Simulation summary

Crystal & Space group & Case & Theory & Remark & Result \\
\hline
monoclinic VAg$_{2}$ & #12 & - & DFT (r2SCAN) & - & density of states within about 0.4 eV of the Fermi level 0.581 states/eV per atom \\
Y3ZrRh4 & P4/mmm & - & DFT (LDA) & - & density of states within about 0.4 eV of the Fermi level 0.577 states/eV per atom \\
NiPtAl4 & P4/mmm & 1 + 1 superlattice & PBEsol+DMFT & - & calculated band gap 0.00 eV \\
IrRhSi2 & Pmn21 & 2 + 2 superlattice & DFT (PBEsol) & - & formation energy -0.81 eV per atom \\
orthorhombic ZrNbMo$_{2}$Ge$_{2}$ & #31 & - & hybrid DFT (HSE06) & - & density of states within about 0.4 eV of the Fermi level 0.470 states/eV per atom \\
orthorhombic MnCoGe & #62 & - & PBEsol+DMFT & - & largest lasting moment of a d shell in the paramagnet 3.255 μB; largest instantaneous moment of a d shell 3.466 μB \\
tetragonal Cu$_{6}$InSn & #129 & (2,2) superlattice & vdW-DF3-opt1 & - & formation energy 0.04 eV per atom \\
orthorhombic Sc$_{2}$NiRuGa$_{2}$ & #51 & (1,1) superlattice & HISS & - & volume 15.7 Å³ per atom \\
tetragonal AgGa$_{3}$P$_{2}$Se$_{2}$ & #115 & - & PBEsol+D3(BJ) & doubtful: it includes the strain energy of another functional's geometry & formation energy -0.31 eV per atom \\
tetragonal CoCu$_{3}$ & #139 & - & DFT (PBEsol) & - & volume 11.1 Å³ per atom \\
cubic ordered RuSi$_{0.5}$Ge$_{0.5}$ & #225 & (1,1) superlattice & DFT (PBEsol) & - & volume 12.9 Å³ per atom \\
rhombohedral ScNbN$_{2}$ & #160 & - & WC & doubtful: it includes the strain energy of another functional's geometry & formation energy -1.97 eV per atom \\